DFT results

low-density a-InGaZnO₄ (ρ = 5.53 g/cm³), In atom (bonded to 6 O; to 5 O without the defect; 2.54 Å from the defect) at interstitial H (charge -1; as a hydroxyl; nearest metals In at 2.5 Å, Ga at 2.6 Å, In at 2.8 Å, In at 2.8 Å and Zn at 2.9 Å)
functional: DFT (r2SCAN)
remark: such values missed their lab check, which had only other elements; a learned potential made the glass; it may ionize in a larger cell; metals trap two of the electrons, and in HSE06 such forms are almost never as stable as charge +1
¹¹⁵In quadrupolar coupling constant C_Q: 225 MHz
asymmetry parameter η of the electric field gradient tensor: 0.72

amorphous In-Zn oxide (In:Zn = 1:3), O atom (of those within 4 Å) whose 1s level changes most at an O vacancy holding one H (charge -1; with two electrons trapped on metals)
functional: HSE06 ΔSCF on r2SCAN geometries
remark: not checked against measurements; a learned potential made the glass; without the cell's charged background, about 0.2 eV higher per unit of positive charge; most sites may ionize in a larger cell; some sites include a lasting rearrangement of the glass; most sites are probably less stable than at charge +1
avg. ΔBE(O 1s) (9 sites, vs. mean O BE of the defect-free film): -0.43 eV
O 1s BE shift vs. the defect-free film's O mean (lowest of 9 sites): -1.26 eV
O 1s core-level binding energy shift relative to the O average in the defect-free film (maximum over 9 sites): 0.81 eV

F-substituted 4H-SiC(0001):OH (initially one OH per top-layer Si, 3.1 OH nm⁻² replaced), reaction OH(surface) + 1/2 F2(g) → F(surface) + 1/2 O2(g) + 1/2 H2(g), 0.98 nm² cell
functional: r2SCAN+rVV10
remark: this method missed its lab check on metals; on the hexagonally stacked one of this polytype's two terraces; the starting surface has a lower form
mean ΔE_rxn from zero up to this coverage: -0.57 eV

2×1 Si(001) surface (clean except at the reaction site), band of the Si-Si stretch of SiH bonded to Ge and two Si (mixed with the motion of the slab's own bonds; one mode per cell) at the reacting site after the step SiH2* → SiH* + H* (bridging neighbouring atoms of two dimers in one row (Si and Ge)), 2.4 nm² cell
functional: r2SCAN+rVV10
remark: the product may have lower forms
mean internuclear distance r of the bonds taking part in the stretch: 2.365 Å
longitudinal interatomic force constant (Cartesian IFC) of the bond: 7.0 eV/Å²
band composition (share of the assigned motion): 36 %

layered hexagonal (held flat) GaN with compensating vacancies on 2.08% of the cation sites and compensating vacancies on 2.08% of the N sites, stress-free, Ga47N47 cell
functional: r2SCAN+rVV10
remark: not checked against measurements
total energy relative to the wurtzite structure: 417.7 meV per formula unit

amorphous HfO₂ with 6.7 OH/nm², reaction [C6H6N]* + Hf(MeCp)2Me2 → Me* + [C6H6N]Hf(MeCp)2Me (Hf(MeCp)2Me2 = dimethylbis(methylcyclopentadienyl)hafnium) at a full inhibitor layer of aniline (bound by aniline + OH* → C6H6N* + H2O; 4.2 per nm²), 1.19 nm² cell, gas at 10 Pa
functional: transition-state theory on r2SCAN+rVV10
remark: not checked against measurements; a higher saddle may lie on the way; crowded by its periodic images; from a constrained structure, not a true saddle; one patch of a glass that a learned potential made; with estimated vibrations
activation energy of the reaction from the adsorbed state, from the local Arrhenius slope at 250 °C: 2.27 eV
log10 of the attempt frequency for reaction from the adsorbed state in s⁻¹ at 250 °C: 11.3
log10(k/s⁻¹) from the adsorbed state at 250 °C: -10.6

reaction Mo(PhEt)* + O* → Mo(cyclo[C(CHCH3)CHCHCHCHCH])* + OH* on Mo(110), PhEt: ethylbenzene
functional: rev-vdW-DF2
C-H separation at the saddle point for the dissociating bond: 1.66 Å
transition-state H–O distance for the bond being formed: 1.20 Å
absolute value of the transition-state imaginary frequency, frozen slab: 1231 cm-1
net Bader charge on the adsorbate in the activated complex: -1.95 e
change in forward activation energy on including zero-point energy: -0.17 eV

CH₃CH(CH₂)CH₃ transfer from adsorbed Al(CH₃CH(CH₂)CH₃)I to the Al/Sc-terminated Al₃Sc(111) surface leaving adsorbed AlI
functional: rev-vdW-DF2
remark: this method missed its lab check
barrier height from the adsorbed reactant to the transition state: 1.24 eV

Al(C₂H₅)₂Br adspecies on the Al termination of Al₃Ta(110)
functional: optB88-vdW//rev-vdW-DF2
remark: the same calculation in rev-vdW-DF2 missed its lab check; some starts fell apart, so it may be short-lived
surface binding energy of the adsorbate, Eb (negative if bound): -1.73 eV
formation energy (reference phases: Al(s), HBr(g), CH₄(g), H₂(g)): -0.23 eV

BiSbTe3 [P2/m], Hf on Bi's site, an ordered alloy
functional: r2SCAN+rVV10
closest hafnium–tellurium distance, charge state +1: 2.91 Å
distance of the Hf atom from the lattice site, charge +1: 0.22 Å

free-standing cubic (P-43m) ZrO₂(111) slab with 5 cation layers, at -6% biaxial strain, bare, held to its symmetry
functional: r2SCAN+rVV10
remark: not checked against measurements; keeps its phase only while its symmetry is held
vacuum level on the side the polarization points toward minus that on the opposite side: -0.18 eV

amorphous phase of In-Ga-Zn-O with 5:1:3 cation stoichiometry, O atom (bonded to 3 In and 1 Zn; 3.49 Å from the defect) at an O vacancy (charge +2; the missing O was bonded to 2 In and 1 Zn; nearest metals Zn at 2.2 Å, In at 2.3 Å, In at 2.7 Å, Zn at 3.2 Å and In at 3.3 Å)
functional: HSE06 on r2SCAN geometries
remark: such values missed their lab check; a learned potential made the glass
nuclear quadrupole coupling constant C_Q of ¹⁷O: -1.25 MHz

TiO₂ (anatase, 8 f.u.) with 1 of the Ti sites occupied by Zn and 1 of the O sites vacant, lowest arrangement found, stress-free, space group Cm, the ideal anatase cell's axes a ≤ b
functional: DFT-PBEsol
remark: not checked against measurements; an anion lies between two sites, so this means little; the cell is polar, so this may be a frozen ferroelectric's response; includes local shifts around the defects
ionic contribution to the polarization based on formal charges: 8.7 μC/cm²

β-Si₃N₄, Cr replacing Si, charge -1, spin 3/2, about Cs symmetry, nucleus: Cr with 4 N at 1.89 to 1.91 Å, part of the defect and with the most spin
functional: hybrid DFT (HSE06)
remark: transition-metal guests' couplings missed their lab check; the orbital term is left out, and may be large
A_iso(⁵³Cr): 22.6 MHz
chromium-53 anisotropic hyperfine coupling T (A∥ = a_iso + 2T): 5.60 MHz

[Zn(CH₄N₂O)(H₂O)₅]²⁺(aq), octahedral, singlet, ligand bound by 1 carbonyl O; ligand, in any protonation state: urea
functional: B3LYP-D4/C-PCM with 12 explicit outer waters
mean bond length from Zn to the ligand's carbonyl O: 2.143 Å
d_avg(Zn–OH₂): 2.142 Å
number of H-bonds donated to outer-shell waters: 10
count of accepted hydrogen bonds from outer-sphere water: 5

bond-breaking attack by aqueous H₂O₂, whose O–O bond stays intact, on the Y–O bond of the Y-silicate model cluster Y(OH)₂(H₂O)–OSi(OH)₃, 3 further explicit waters, etchant at 1 mol/L, a path on which the metal first binds the new group
functional: r2SCAN-D4/SMD//B3LYP-D4
remark: this method missed its lab check; includes the metal's uptake of water; the metal may hold too few waters; forms with a further bridge, which can be much lower, were left out
G_rel of the reactant complex (RC) at 25 °C, with the infinitely separated reactants set to zero: -57.1 kJ mol⁻¹
free energy of the Y–O bond-forming transition state TS1 relative to the isolated reactants at 25 °C: -38.0 kJ mol⁻¹
relative Gibbs energy of intermediate 1 (bond intact, new group other than H2O on the metal center, 25 °C, separated reactants = 0): -51.9 kJ mol⁻¹
ΔG‡ of TS2 (2 H transfers) measured from the separated reactants at 25 °C: -45.8 kJ mol⁻¹
G(INT2) − G(separated reactants) at 25 °C (bond intact, new non-aqua ligand on the metal): -69.0 kJ mol⁻¹
ΔG(TS3, 2 H transfers) vs. separated reactants at 25 °C: -58.2 kJ mol⁻¹

InGaZnO4 (R3m) with Sn on 6.25% of the In sites (7.7×10²⁰ cm⁻³), crystal with Ga and Zn in separate layers, periodic array of neutral dopants, at the undoped r2SCAN lattice, no spin-orbit coupling
functional: DFT (r2SCAN)
remark: the same calculation in HSE06 missed its lab check
optical effective mass along the c axis (undoped host, rigid bands, same electron concentration): 0.395 m₀
optical effective mass perpendicular to the c axis (undoped host, rigid bands, same electron concentration): 0.389 m₀

reaction Ru(acac)* → Ru(CH3C(O)CC(CH3)O)* + H* on Ru/Si-terminated CsCl-type RuSi(110), acac: acetylacetonate
functional: harmonic transition-state theory on optB88-vdW//rev-vdW-DF2
remark: the same calculation in rev-vdW-DF2 missed its lab check on barriers; the barrier may be too low, as DFT didn't follow the whole path
log10 kf(200 °C) in s⁻¹: 2.8
log10 kf(300 °C) in s⁻¹: 4.4
log10 kf(400 °C) in s⁻¹: 5.6
log10 kb (s⁻¹ per site, unit coverages) at 300 °C: 6.4

ZnO(10-10) (wurtzite, P6_3mc, bare surface), reaction Zn(acac)2* + 2 H* (on O) → Zn vacancy holding 2 H + Zn(acac)2(g) at a top Zn atom (originally bonded to 3 O), 1.34 nm² cell
functional: HSE06-D3(BJ)//r2SCAN+rVV10
remark: not checked against measurements; a state may be metastable; crowded by its periodic images
energy cost of releasing the etch product from the surface into the gas phase: 3.19 eV

ferroelectric t-PbTiO₃(001) (P4mm) between (001)-oriented platinum plates with no voltage across them, 21 cation planes thick, ending in PbO, fcc Pt strained to fit the film, abrupt single-domain model, planes counted from the interface that the polarization points away from
functional: r2SCAN+rVV10
remark: not checked against measurements
average cation Bader charge in cation layer 7: 1.43 e
average cation Bader charge in cation layer 8: 2.29 e
average cation Bader charge in cation layer 9: 1.43 e
average cation Bader charge in cation layer 10: 2.29 e
average cation Bader charge in cation layer 11: 1.43 e
average cation Bader charge in cation layer 12: 2.29 e

gas-phase dissociative electron attachment e⁻ + InMe(OSiH3) → InMe⁻ + SiH3O
functional: PBE0-D3(BJ)//ωB97X-D3(BJ)
remark: not checked against measurements
thermodynamic threshold (T = 0 K): 2.47 eV

Al(OH)₂⁻ + H dissociation channel of electron attachment to an isolated AlH(OH)₂ molecule
functional: CCSD(T)//ωB97X-D3(BJ)
remark: not checked against measurements
thermodynamic threshold (T = 0 K): 2.21 eV

hexagonal La2O3 [P-3m1], vacancy of O next to interstitial H, charge -2, spin 3/2, on the O site with 4 La at a mean 2.39 Å, about C3v symmetry, nucleus: La with 1 H at 2.33 Å and 6 O at 2.37 to 2.90 Å, 3.78 Å from the atom with the most spin, mean of 3 alike
functional: hybrid DFT (HSE06)
remark: hardly checked against measurements for such a metal; the ground state is unsure; the orbital term is left out, and may be large; the isotropic part lacks core polarization
¹³⁹La Fermi contact hyperfine coupling: 70.2 MHz
axial component T of the ¹³⁹La A-tensor (A∥ = a_iso + 2T): 5.75 MHz

ZrCl₂ + O⁺ + 2e⁻ channel in the electron ionization of gas-phase ZrOCl₂
functional: ωB97M-V//ωB97X-D3(BJ)
remark: not checked against measurements
thermodynamic threshold (T = 0 K): 21.33 eV